{"compound": "gaseous CrO2H(NMe2)⁻", "system": "doublet, anion of: (dimethylamido)hydridodioxochromium", "method": "ωB97X-D3(BJ)", "maximum N-Cr-O angle [deg]": 111, "O–Cr–O angle [deg]": 122}